Computed values

Q: What does PET-OMat-S (machine-learned potential) give for Cd3AlMg3 (Cm)?
A: The bulk modulus K is 41 GPa.

Q: What does PBE+D3(BJ) give for a (010)-oriented SnGeSiN4 surface (P21/m) (7.9 Å film)?
A: The ionization energy is 5.64 eV.

Task: estimate the r2SCAN result for a (010)-oriented Sc2YN3 surface (C2/m) (14.8 Å film).
Answer: computed Eg (direct) 0.657 eV

Task: estimate the PBE result for substitutional gallium on the magnesium site in MgCaS2 (R-3m) (1 in 7).
Answer: computed largest energy gap near the Fermi level 1.530 eV and computed gap between the highest occupied and lowest unoccupied levels 0.172 eV